[mBEEF] NiSe2 (P-3m1), +2.4% biaxial strain in the (0001) plane: DOS near E_F (about ±0.2 eV) = 0.451 states/eV per atom, mean magnitude of the group velocity on the Fermi surface = 4.733 10⁵ m/s
[PBEsol+SOC] monoclinic Cu2NiPbO4 (P2/m, No. 10), with the lattice vectors of Cu2NiSnO4: DOS near E_F (about ±0.2 eV) = 0.141 states/eV per atom, maximum spin magnetic moment on a single atom = 1.450 Bohr magnetons, magnitude of the largest atomic orbital magnetic moment = 0.114 Bohr magnetons
[GGA-PBEsol] Pd2Al (C2/m): DOS near E_F (about ±0.2 eV) = 0.370 states/eV per atom
[HSE] CaPdAg4 (F-43m), -1% biaxial strain in the (111) plane: DOS near E_F (about ±0.2 eV) = 0.248 states/eV per atom, energy relative to the unstrained structure = 1.623 meV per atom, direction-averaged in-plane stress σ_ip (positive for tension) = -1.393 GPa
[r²SCAN] monoclinic Au2SbSn (Pm, No. 6): DOS near E_F (about ±0.2 eV) = 0.395 states/eV per atom, mean magnitude of the group velocity on the Fermi surface = 10.73 10⁵ m/s, intraband plasma frequency ω_p (isotropic average) = 8.120 eV, direction-averaged resistivity scaling figure of merit (ρ_0λ) = 9.063 10⁻¹⁶ Ω m²
[WC] TaNiSi (F-43m): DOS near E_F (about ±0.2 eV) = 0.742 states/eV per atom, mean magnitude of the group velocity on the Fermi surface = 3.815 10⁵ m/s
[DFT-LDA] Heusler ScCu2In (Fm-3m, No. 225), (001) biaxial strain, ε = +1%: DOS near E_F (about ±0.2 eV) = 0.353 states/eV per atom, mean magnitude of the group velocity on the Fermi surface = 5.945 10⁵ m/s, energy relative to the unstrained structure = 1.462 meV per atom, direction-averaged in-plane stress σ_ip (positive for tension) = 1.344 GPa
[DFT-LDA] tetragonal V4MoC4 (I4/m, No. 87): DOS near E_F (about ±0.2 eV) = 0.505 states/eV per atom
[HSE] tetragonal Ru3PtGeSi3 (P4mm, No. 99): DOS near E_F (about ±0.2 eV) = 0.244 states/eV per atom
[GGA-PBEsol] Lu3S2 (R-3m): DOS near E_F (about ±0.2 eV) = 0.770 states/eV per atom, Voigt–Reuss–Hill shear modulus = 50.91 GPa, polycrystalline Young's modulus (Hill) = 127.5 GPa, C11 = 153.9 GPa, C12 = 36.59 GPa, C13 = 61.86 GPa
[rev-vdW-DF2] tetragonal MgCu2In (P4/mmm, No. 123): DOS near E_F (about ±0.2 eV) = 0.291 states/eV per atom, mean magnitude of the group velocity on the Fermi surface = 10.28 10⁵ m/s
[AM05] trigonal Ta2V3C2N3 (P3m1, No. 156): DOS near E_F (about ±0.2 eV) = 0.582 states/eV per atom